Relaxed structures from a DFT study of interstitial N near the interface of SiO2 on Si3N4

They can include metastable forms and reference structures, such as a clean host or a free molecule. Learned potentials proposed many of the starting structures, and made any amorphous part.

A periodic cell (H11N82O75Si97, charge -1), relaxed in r2SCAN:
265
Lattice="11.3 0 0 0 11.3 0 0.0291 0.0511 25.4063" pbc="T T T"
O 6.286 10.121 0.112
Si 6.854 8.598 0.215
N 1.782 6.441 0.319
Si 3.2 9.715 0.277
O 10.491 10.57 0.324
O 8.994 5.872 0.37
N 10.71 7.848 0.425
Si 9.63 2.236 0.673
O 4.975 5.911 0.789
N 4.173 8.349 0.788
O 11.087 2.927 0.914
N 1.664 9.251 0.855
Si 1.155 1.994 1.045
Si 6.111 4.793 1.08
N 3.767 11.132 1.063
N 8.305 3.087 1.28
Si 3.472 3.814 1.319
Si 5.502 10.9 1.256
Si 10.003 6.603 1.401
N 6.264 1.026 1.601
O 2.549 2.525 1.676
N 5.082 3.502 1.722
N 9.258 0.856 1.823
N 6.614 7.949 1.808
Si 1.523 6.119 1.945
Si 10.614 11.114 1.882
N 11.2 5.497 1.993
Si 7.772 1.585 2.063
N 0.671 0.871 2.213
N 2.714 4.953 2.326
Si 5.018 8.403 2.349
N 7.101 5.275 2.426
Si 1.301 9.182 2.556
Si 5.516 2.144 2.714
Si 8.034 3.886 2.787
N 5.198 10.043 2.776
Si 7.389 6.922 2.939
N 9.144 7.109 2.886
H 10.269 9.035 2.925
N 10.979 9.757 2.851
Si 3.751 11.01 2.865
N 1.478 7.534 3.051
N 7.074 2.537 3.399
Si 10.975 4.619 3.45
H 3.623 6.872 3.462
N 2.378 10.177 3.496
N 4.305 1.256 3.621
N 0.872 3.429 3.738
N 9.483 3.854 3.728
N 4.397 7.483 3.673
Si 0.703 1.697 3.82
Si 2.379 4.243 3.844
H 9.719 1.879 4.083
N 10.456 1.287 4.433
Si 9.657 6.736 4.528
N 11.159 6.008 4.63
N 6.823 7.389 4.565
N 2.413 5.672 4.72
Si 1.345 6.927 4.707
N 1.958 1.146 4.886
N 3.433 3.529 4.986
Si 3.524 1.865 5.096
N 8.441 5.571 5.11
Si 5.241 7.218 5.146
Si 1.89 10.72 5.083
H 7.409 2.466 5.197
Si 9.024 4.032 5.446
N 0.325 10.424 5.663
Si 10.278 0.326 5.776
N 9.267 7.802 5.836
N 8.06 2.722 5.95
Si 7.787 6.864 5.912
Si 3.305 5 5.955
N 4.865 5.678 6.01
N 1.856 7.721 6.186
N 3.078 10.163 6.222
H 10.862 5 6.344
N 8.916 10.703 6.274
H 5.553 10.686 6.423
N 5.07 8.291 6.537
N 10.182 4.303 6.63
N 4.181 1.548 6.671
Si 3.359 8.543 6.775
Si 9.301 9.106 6.892
Si 4.282 11.148 6.97
N 10.743 0.88 7.298
N 2.27 5.202 7.36
Si 5.792 5.292 7.428
N 7.007 6.573 7.388
Si 0.366 10.668 7.37
Si 7.468 2.506 7.544
N 6.064 3.566 7.637
Si 1.821 6.83 7.73
N 7.707 9.18 7.748
Si 6.338 8.158 7.846
Si 7.989 10.92 7.762
N 6.799 0.892 7.911
N 10.767 9.318 7.948
N 1.638 0.239 8.139
Si 4.673 2.574 8.075
Si 10.254 3.817 8.229
N 0.586 3.182 8.258
N 3.164 7.728 8.306
Si 0.529 1.519 8.412
N 8.927 2.742 8.492
Si 1.951 4.093 8.619
N 4.216 10.873 8.697
N 4.899 5.578 8.839
N 3.265 3.122 8.855
N 0.583 7 8.935
Si 5.665 0.401 9.237
N 8.883 11.204 9.198
Si 0.246 8.656 9.314
Si 4.297 7.059 9.429
Si 2.593 11.014 9.445
N 5.631 8.175 9.451
Si 9.4 1.507 9.598
N 10.214 4.896 9.56
H 5.253 5.015 9.605
N 5.097 1.894 9.697
N 1.694 9.598 9.884
N 11.082 1.308 9.969
N 1.691 4.862 10.146
H 9.35 4.901 10.082
Si 0.233 5.782 10.186
N 6.48 10.684 10.29
Si 3.566 2.345 10.405
N 2.408 1.051 10.661
Si 8.058 11.229 10.696
Si 5.897 9.167 10.838
N 10.89 8.755 10.893
N 8.421 1.637 10.98
N 3.836 6.55 11.007
H 8.784 7.112 11.022
Si 2.909 5.078 11.33
Si 0.624 0.937 11.403
Si 1.153 9.305 11.491
N 3.679 3.545 11.672
N 11.151 6.315 11.804
Si 9.955 7.604 11.759
O 7.09 8.805 11.917
N 4.506 9.196 11.885
Si 3.754 7.69 12.3
N 0.908 10.76 12.304
N 8.728 10.835 12.251
N 2.032 8.105 12.411
Si 9.074 1.266 12.507
N 10.763 1.743 12.581
O 2.208 5.508 12.738
O 5.67 4.797 12.854
Si 1.127 6.698 12.905
Si 7.472 9.993 13.018
N 6.111 11.116 13.03
Si 4.555 3.629 13.211
N 9.605 8.206 13.322
Si 4.644 10.267 13.292
O 3.276 11.09 13.416
H 10.196 9.003 13.545
O 5.381 2.309 13.613
O 8.018 1.73 13.674
N 4.635 7.081 13.726
Si 1.722 10.884 13.829
Si 6.005 6.01 13.876
O 7.446 6.803 13.867
Si 6.491 1.206 13.973
Si 0.152 2.126 14.094
O 1.087 3.442 14.133
O 1.127 0.909 14.444
O 3.588 4.008 14.475
O 0.747 6.996 14.454
Si 8.413 7.962 14.532
N 7.598 9.478 14.66
O 1.348 9.604 14.752
N 4.882 9.566 14.862
O 10.329 2.199 15.232
Si 4.471 7.96 15.215
Si 2.215 3.661 15.322
O 6.171 5.195 15.279
Si 1.429 8.125 15.425
O 6.431 0.56 15.476
Si 6.294 10.222 15.627
O 2.966 7.755 15.723
O 9.086 7.692 15.975
N 3.03 1.015 16.29
O 2.4 2.443 16.332
O 5.497 7.378 16.349
O 1.506 4.767 16.354
Si 6.216 5.953 16.703
Si 10.474 1.875 16.817
O 10.304 5.607 16.907
O 0.717 8.104 16.868
O 0.223 0.703 17.127
O 8.949 1.535 17.217
O 6.171 9.914 17.217
Si 9.194 6.71 17.264
Si 1.849 0.543 17.4
Si 0.248 4.69 17.409
O 7.682 6.12 17.367
O 10.963 3.203 17.579
O 5.378 5.042 17.697
O 2.043 10.232 17.714
Si 1.152 8.998 18.17
O 4.642 2.708 18.34
Si 8.023 1.747 18.505
O 7.25 3.179 18.477
O 6.925 0.608 18.639
Si 5.86 10.722 18.599
Si 5.761 3.813 18.671
O 9.573 7.397 18.7
O 4.421 0.076 18.815
O 2.164 1.361 18.814
O 11.049 9.542 18.775
O 0.576 5.163 18.927
Si 3.755 1.536 19.036
O 1.948 8.062 19.237
Si 9.924 8.723 19.579
O 9.012 1.522 19.762
O 8.549 9.523 19.794
O 6.041 9.761 19.906
O 5.756 4.529 20.128
O 3.827 6.435 20.245
Si 0.711 4.871 20.512
O 3.906 2.019 20.603
Si 2.474 7.287 20.552
O 1.8 3.691 20.691
Si 7.345 9.779 20.853
Si 4.852 5.475 21.073
O 1.324 6.267 21.108
O 10.547 8.629 21.095
Si 8.928 0.931 21.257
O 10.611 4.43 21.28
Si 3.115 3.119 21.448
O 7.63 11.258 21.509
O 10.206 11.29 21.582
O 2.87 8.362 21.718
O 3.992 4.406 21.942
O 5.803 6.397 21.992
O 7.238 8.634 22.001
O 8.921 2.311 22.119
Si 10.811 9.891 22.112
O 1.096 10.196 22.317
Si 10.014 3.464 22.475
O 2.639 2.363 22.78
Si 6.795 7.324 22.86
Si 2.17 9.154 22.928
O 11.263 2.603 23.017
O 8.097 6.444 23.285
O 10.118 9.441 23.501
Si 1.404 2.863 23.654
O 9.325 4.272 23.714
O 1.442 4.545 23.738
O 1.252 8.111 23.775
O 3.66 6.504 23.983
O 3.196 9.795 24.031
Si 8.329 5.321 24.439
N 6.096 7.743 24.375
Si 2.521 5.458 24.552
H 9.524 1.781 24.72
O 1.517 1.825 24.902
O 6.905 4.744 25.02
Si 4.681 7.139 25.112
Si 9.948 9.25 25.084
O 3.354 4.21 25.175
Si 1.063 7.965 25.364
O 8.43 8.861 25.352

A periodic cell (H11N82O75Si97, charge +2, net moment 1 μB), relaxed in r2SCAN:
265
Lattice="11.3 0 0 0 11.3 0 0.0291 0.0511 25.4063" pbc="T T T"
O 6.354 10.121 0.11
Si 6.927 8.602 0.231
N 1.856 6.465 0.315
Si 3.27 9.724 0.284
O 10.558 10.575 0.331
O 8.998 5.947 0.393
N 10.779 7.857 0.423
Si 9.708 2.238 0.678
O 5.026 5.917 0.802
N 4.239 8.358 0.798
O 11.162 2.931 0.923
N 1.73 9.261 0.858
Si 1.227 1.996 1.049
Si 6.163 4.799 1.089
N 3.836 11.139 1.065
N 8.37 3.083 1.258
Si 3.537 3.818 1.304
Si 5.572 10.902 1.252
Si 10.065 6.617 1.404
N 6.33 1.03 1.585
O 2.624 2.526 1.673
N 5.142 3.504 1.718
N 6.687 7.95 1.822
N 9.339 0.866 1.851
Si 1.588 6.123 1.933
Si 10.686 11.11 1.888
Si 7.839 1.581 2.048
N 11.265 5.499 1.968
N 0.741 0.87 2.22
N 2.779 4.959 2.316
N 7.163 5.269 2.433
Si 5.089 8.408 2.352
Si 1.371 9.177 2.557
Si 5.584 2.145 2.697
Si 8.102 3.878 2.765
N 5.271 10.046 2.778
Si 7.462 6.912 2.937
N 9.217 7.093 2.906
N 11.054 9.761 2.873
Si 3.824 11.007 2.855
H 10.341 9.04 2.952
N 1.545 7.527 3.057
N 7.141 2.534 3.385
Si 11.053 4.594 3.408
H 3.71 6.85 3.443
N 2.456 10.166 3.497
N 4.377 1.247 3.61
N 0.953 3.413 3.723
N 9.565 3.829 3.687
N 4.467 7.476 3.674
Si 0.78 1.688 3.821
Si 2.456 4.229 3.822
H 9.767 1.695 4.054
N 10.563 1.278 4.507
Si 9.738 6.686 4.529
N 11.24 5.964 4.619
N 6.905 7.335 4.584
N 2.48 5.64 4.73
Si 1.41 6.892 4.694
N 2.034 1.131 4.896
N 3.523 3.51 4.959
Si 3.599 1.851 5.065
H 7.507 2.431 5.115
Si 5.312 7.194 5.133
Si 1.977 10.704 5.072
N 8.549 5.508 5.151
Si 9.139 3.957 5.4
N 0.45 10.411 5.734
Si 10.417 0.297 5.834
N 9.352 7.747 5.849
N 8.149 2.66 5.892
Si 3.376 4.95 5.942
Si 7.87 6.799 5.918
N 4.908 5.676 6.03
H 5.629 10.708 6.137
N 1.921 7.651 6.204
H 11.043 4.821 6.278
N 3.114 10.119 6.254
N 9.05 10.665 6.29
N 5.135 8.279 6.527
N 10.348 4.138 6.566
N 4.241 1.515 6.657
Si 3.417 8.486 6.774
Si 4.409 11.096 6.837
Si 9.409 9.055 6.877
N 10.876 0.808 7.401
Si 7.518 2.458 7.45
N 2.365 5.077 7.396
Si 5.85 5.251 7.409
N 7.07 6.521 7.392
Si 0.532 10.63 7.439
N 6.112 3.526 7.545
Si 1.901 6.727 7.715
N 7.787 9.13 7.732
Si 8.083 10.851 7.718
N 6.902 0.815 7.811
Si 6.407 8.11 7.797
N 10.871 9.282 7.949
Si 4.73 2.541 8.033
Si 10.323 3.744 8.186
N 3.236 7.633 8.304
N 1.754 0.211 8.387
N 8.963 2.694 8.446
N 0.637 3.1 8.389
Si 0.608 1.45 8.543
N 4.402 10.771 8.552
Si 2.034 3.988 8.678
N 4.963 5.468 8.867
N 0.645 6.924 8.915
N 3.297 2.922 8.971
Si 5.777 0.378 9.109
N 8.914 11.143 9.226
Si 0.325 8.568 9.265
Si 4.357 6.964 9.417
N 5.695 8.075 9.402
N 10.249 4.831 9.513
Si 2.887 10.81 9.472
Si 9.364 1.481 9.564
N 5.351 1.916 9.6
H 5.413 4.957 9.621
H 9.325 5.059 9.85
N 1.811 9.472 9.895
N 11.057 1.282 10.105
Si 0.259 5.72 10.144
N 1.736 4.826 10.163
N 6.457 10.647 10.262
Si 3.886 2.227 10.465
Si 5.812 9.134 10.701
Si 8.011 11.178 10.672
N 10.894 8.728 10.832
N 3.394 0.545 10.923
N 8.348 1.592 10.922
H 8.748 7.13 10.947
N 3.873 6.54 11.044
Si 2.94 5.044 11.334
Si 1.141 9.225 11.428
Si 11.241 0.695 11.626
N 4.291 9.287 11.578
N 3.68 3.47 11.722
Si 9.929 7.589 11.696
N 11.12 6.286 11.755
O 6.788 8.773 11.982
Si 3.689 7.785 12.239
N 0.792 10.704 12.273
Si 4.116 10.894 12.252
N 1.97 8.064 12.432
N 8.365 10.867 12.356
Si 8.682 1.296 12.534
O 2.2 5.454 12.75
N 10.372 1.551 12.797
Si 1.07 6.616 12.883
Si 7.021 10.03 13.005
N 5.684 11.187 13.032
O 5.406 4.835 13.052
N 9.5 8.26 13.232
Si 4.306 3.645 13.362
H 10.085 9.062 13.449
O 7.613 1.961 13.531
O 3.067 10.928 13.518
O 7.396 6.805 13.798
N 4.615 7.307 13.752
O 5.025 2.298 13.852
Si 5.925 6.104 13.908
Si 1.5 10.681 13.852
Si 6.209 1.255 13.966
O 0.922 3.04 14.235
Si 11.157 1.837 14.278
O 0.54 6.84 14.414
Si 8.313 8.011 14.439
O 3.301 3.908 14.647
N 7.27 9.449 14.64
O 0.709 0.507 14.657
O 1.265 9.341 14.689
O 10.003 2.075 15.344
Si 4.164 7.69 15.344
Si 1.997 3.325 15.448
O 6.066 5.396 15.357
Si 1.228 7.904 15.438
O 6.585 0.681 15.45
N 3.925 9.485 15.532
O 2.694 7.242 15.72
N 4.689 10.331 15.715
O 9.014 7.863 15.889
Si 6.527 10.424 15.856
O 2.28 1.89 16.207
O 1.249 4.349 16.489
O 5.287 7.476 16.489
Si 6.165 6.102 16.803
O 10.287 5.834 16.853
O 0.666 8.22 16.903
Si 10.081 1.955 16.955
Si 9.167 6.934 17.231
Si 1.627 0.908 17.385
O 0.024 1.034 17.373
O 8.646 1.383 17.367
O 7.642 6.362 17.378
O 6.508 10.15 17.437
O 1.886 10.574 17.41
Si 11.258 4.684 17.464
O 10.298 3.398 17.603
O 5.378 5.13 17.761
Si 1.148 9.263 18.09
O 4.707 2.761 18.311
O 7.286 3.334 18.577
O 9.581 7.654 18.622
O 4.386 0.127 18.72
O 2.282 1.55 18.71
Si 7.938 1.858 18.74
Si 5.774 3.913 18.74
O 11.06 9.784 18.735
Si 5.894 10.855 18.822
O 0.404 5.115 18.931
O 6.733 0.878 19.077
Si 3.847 1.634 19.102
O 2.061 8.402 19.14
Si 9.946 8.943 19.567
O 8.546 9.696 19.827
O 9.049 1.608 19.865
O 6.033 9.875 20.09
O 5.705 4.613 20.179
O 3.834 6.582 20.168
Si 2.495 7.479 20.447
Si 0.699 4.977 20.521
O 3.943 2.144 20.623
O 1.83 3.822 20.657
O 1.308 6.448 20.897
O 10.616 8.79 21.041
Si 7.404 9.874 20.987
Si 4.82 5.636 21.076
Si 8.983 1.027 21.384
O 10.656 4.547 21.364
Si 3.121 3.261 21.467
O 10.275 0.098 21.651
O 2.888 8.473 21.671
O 7.698 11.34 21.65
O 3.95 4.574 21.946
O 5.803 6.553 21.947
O 7.353 8.68 22.062
O 8.954 2.425 22.196
Si 10.877 9.984 22.152
O 1.158 10.28 22.361
Si 10.08 3.55 22.552
O 2.675 2.439 22.756
Si 6.848 7.356 22.881
Si 2.226 9.21 22.943
O 11.325 2.645 23.015
O 8.115 6.41 23.252
O 10.174 9.458 23.499
Si 1.456 2.907 23.677
O 1.495 4.593 23.728
O 9.437 4.332 23.815
O 1.317 8.141 23.765
O 3.73 6.528 23.981
O 3.273 9.813 24.036
N 6.164 7.747 24.396
Si 8.367 5.352 24.47
Si 2.59 5.484 24.551
H 9.62 1.76 24.731
O 1.587 1.847 24.898
O 6.95 4.751 25.028
Si 4.743 7.149 25.127
Si 10.012 9.258 25.089
O 3.405 4.216 25.161
O 8.497 8.868 25.349
Si 1.129 7.982 25.359

A periodic cell (H11N82O75Si97, charge +1), relaxed in r2SCAN:
265
Lattice="11.3 0 0 0 11.3 0 0.0291 0.0511 25.4063" pbc="T T T"
O 6.349 10.14 0.108
Si 6.913 8.618 0.232
N 1.85 6.489 0.331
Si 3.252 9.741 0.283
O 10.547 10.585 0.349
O 9 5.948 0.371
N 10.764 7.873 0.431
Si 9.702 2.249 0.7
O 5.017 5.935 0.811
N 4.227 8.379 0.799
N 1.718 9.278 0.873
O 11.151 2.948 0.957
Si 1.215 2.005 1.066
Si 6.156 4.815 1.095
N 3.83 11.154 1.062
N 8.363 3.094 1.273
Si 3.53 3.831 1.304
Si 5.566 10.918 1.251
Si 10.059 6.619 1.392
N 6.329 1.044 1.59
O 2.622 2.535 1.664
N 5.135 3.519 1.721
N 6.679 7.963 1.818
N 9.335 0.876 1.872
Si 1.583 6.137 1.946
Si 10.682 11.119 1.905
N 11.262 5.506 1.966
Si 7.835 1.594 2.065
N 0.742 0.874 2.232
N 2.773 4.969 2.32
N 7.165 5.28 2.431
Si 5.083 8.42 2.35
Si 1.368 9.186 2.572
Si 5.58 2.159 2.701
Si 8.102 3.891 2.784
N 5.267 10.059 2.774
Si 7.464 6.926 2.928
N 9.219 7.104 2.888
N 11.05 9.768 2.888
Si 3.82 11.018 2.852
H 10.339 9.046 2.959
N 1.546 7.537 3.072
N 7.134 2.548 3.4
Si 11.061 4.591 3.404
H 3.716 6.852 3.44
N 2.46 10.175 3.5
N 4.374 1.256 3.603
N 0.965 3.414 3.726
N 9.579 3.82 3.693
N 4.472 7.481 3.668
Si 0.794 1.69 3.833
Si 2.464 4.234 3.828
H 9.784 1.705 4.075
N 10.583 1.281 4.517
Si 9.753 6.692 4.504
N 11.251 5.963 4.61
N 6.918 7.349 4.567
N 2.493 5.643 4.737
Si 1.422 6.894 4.71
N 2.048 1.131 4.904
N 3.537 3.512 4.954
Si 3.612 1.853 5.067
H 7.557 2.429 5.131
N 8.556 5.513 5.106
Si 5.327 7.195 5.122
Si 1.997 10.702 5.085
Si 9.168 3.98 5.418
N 0.476 10.401 5.746
Si 10.449 0.293 5.84
N 9.373 7.747 5.826
N 8.202 2.666 5.903
Si 3.399 4.95 5.943
Si 7.891 6.801 5.889
N 4.935 5.671 6.01
H 5.66 10.71 6.089
N 1.941 7.645 6.219
N 3.143 10.111 6.246
H 11.014 4.915 6.339
N 9.086 10.659 6.279
N 5.164 8.28 6.505
N 4.272 1.508 6.641
N 10.326 4.227 6.627
Si 3.447 8.478 6.779
Si 4.449 11.087 6.811
Si 9.439 9.049 6.868
N 10.907 0.812 7.396
N 2.408 5.065 7.4
Si 5.882 5.239 7.386
N 7.103 6.509 7.357
Si 7.555 2.461 7.456
N 6.142 3.514 7.52
Si 0.549 10.626 7.458
Si 1.941 6.711 7.731
N 7.827 9.129 7.718
Si 8.13 10.858 7.715
N 6.941 0.814 7.78
Si 6.449 8.1 7.761
Si 4.765 2.525 8.025
N 10.892 9.264 7.952
Si 10.35 3.776 8.238
N 3.287 7.609 8.297
N 1.772 0.215 8.397
N 0.668 3.115 8.376
Si 0.626 1.462 8.545
N 8.98 2.728 8.48
N 4.444 10.754 8.517
Si 2.081 3.976 8.69
N 4.999 5.439 8.843
N 0.685 6.893 8.926
N 3.333 2.891 8.962
Si 5.824 0.354 9.082
N 8.966 11.186 9.207
N 5.764 8.023 9.344
Si 0.353 8.538 9.267
Si 4.413 6.938 9.411
Si 2.927 10.785 9.447
Si 9.373 1.523 9.611
N 5.398 1.894 9.579
N 10.318 4.817 9.605
H 5.452 4.92 9.59
N 1.853 9.437 9.841
H 9.406 5.026 9.985
N 11.075 1.331 10.106
N 1.82 4.813 10.179
Si 0.35 5.708 10.208
N 6.543 10.599 10.179
Si 3.929 2.185 10.458
Si 5.928 9.076 10.631
Si 8.071 11.153 10.655
N 10.957 8.686 10.85
N 3.468 0.493 10.888
N 8.367 1.572 10.982
N 3.958 6.511 11.039
H 8.876 7.028 11.019
Si 3.038 5.021 11.353
Si 1.217 9.213 11.395
N 4.407 9.222 11.452
Si 11.294 0.72 11.614
N 3.699 3.403 11.72
N 11.275 6.278 11.835
Si 10.039 7.533 11.765
O 6.933 8.699 11.87
Si 4.256 10.797 12.147
Si 3.82 7.78 12.239
N 0.902 10.736 12.157
N 8.494 10.771 12.293
N 2.091 8.107 12.409
Si 8.74 1.192 12.587
N 10.424 1.525 12.821
O 2.336 5.456 12.78
Si 1.253 6.664 12.938
Si 7.146 9.93 12.942
N 5.813 11.112 12.861
O 5.275 4.815 13.119
N 9.595 8.121 13.316
Si 4.272 3.539 13.394
O 3.248 10.644 13.424
H 10.217 8.858 13.642
O 7.699 1.727 13.691
N 4.717 7.387 13.738
Si 1.667 10.783 13.697
O 5.103 2.219 13.78
O 7.401 6.686 13.835
Si 6.211 1.086 13.954
Si 5.874 6.073 13.965
O 1.34 0.958 14.196
Si 11.28 1.846 14.264
O 0.583 3.328 14.443
Si 8.31 7.921 14.443
O 0.931 6.99 14.508
N 7.342 9.363 14.545
O 3.191 3.657 14.645
O 1.022 9.658 14.641
Si 4.605 8.307 15.252
O 6.283 0.341 15.384
O 10.297 1.371 15.425
O 6.027 5.294 15.382
Si 1.448 8.269 15.394
Si 1.822 3.461 15.529
O 3.038 8.314 15.612
Si 6.135 10.028 15.687
N 3.585 0.066 15.921
O 8.912 7.846 15.947
N 3.999 1.046 16.168
O 5.419 7.477 16.431
O 1.734 2.108 16.467
O 1.389 4.689 16.51
Si 6.137 6.064 16.792
Si 10.078 1.907 16.936
O 10.334 5.97 16.888
O 0.812 8.323 16.864
O 10.377 3.473 17.017
O 8.546 1.602 17.241
Si 9.093 6.915 17.266
O 6.123 10.012 17.339
Si 11.277 4.763 17.357
O 7.635 6.205 17.394
O 1.704 10.749 17.585
Si 1.384 1.06 17.703
O 5.296 5.172 17.797
O 11.096 1.154 17.932
Si 1.1 9.324 18.124
O 4.61 2.8 18.402
O 7.17 3.337 18.635
Si 7.82 1.857 18.652
O 9.451 7.601 18.696
O 10.955 9.709 18.724
Si 5.757 10.785 18.729
Si 5.682 3.959 18.779
O 4.281 0.147 18.879
O 6.682 0.777 18.852
O 2.228 1.645 18.929
O 0.257 4.867 18.927
Si 3.811 1.663 19.237
O 2.02 8.481 19.183
Si 9.855 8.904 19.585
O 8.915 1.591 19.796
O 8.485 9.709 19.825
O 5.965 9.856 20.044
O 5.639 4.657 20.223
O 3.766 6.603 20.188
Si 2.422 7.497 20.436
Si 0.64 4.938 20.492
O 3.982 2.198 20.747
O 1.82 3.852 20.717
O 1.207 6.449 20.77
Si 7.317 9.893 20.946
Si 4.762 5.685 21.106
O 10.536 8.78 21.063
Si 8.899 1.027 21.316
O 10.616 4.543 21.379
Si 3.111 3.31 21.538
O 7.599 0.067 21.605
O 10.191 0.097 21.608
O 2.807 8.446 21.699
O 3.908 4.642 22.02
O 5.754 6.608 21.959
O 8.919 2.418 22.144
O 7.302 8.723 22.06
Si 10.807 9.998 22.137
O 1.093 10.291 22.35
Si 10.03 3.537 22.539
O 2.646 2.48 22.815
Si 6.82 7.394 22.876
Si 2.162 9.228 22.947
O 11.279 2.65 23.032
O 8.083 6.436 23.245
O 10.131 9.498 23.51
Si 1.401 2.926 23.705
O 9.372 4.318 23.794
O 1.441 4.611 23.782
O 1.264 8.164 23.783
O 3.705 6.552 23.996
O 3.221 9.832 24.035
N 6.147 7.766 24.402
Si 8.339 5.367 24.454
Si 2.568 5.5 24.564
H 9.622 1.771 24.752
O 1.535 1.847 24.912
O 6.931 4.767 25.031
Si 4.728 7.165 25.133
Si 9.997 9.275 25.096
O 3.398 4.237 25.163
Si 1.113 8 25.377
O 8.486 8.876 25.364
